Calculations on molybdenum on Si sites in the tetragonal WSi2(110) / Ti-terminated TiN(111) coincidence interface (ground-state solute site, one solute per 0.71 nm² of interface, lattice-matched at 4:9 surface cells with a 0.2° twist, TiN strained by 1.2% and 0.4%) with r²SCAN (remark: an idealized interface, with no sites tried inside the TiN) yield a V_Voronoi of the Mo solute of 14.7 Å3.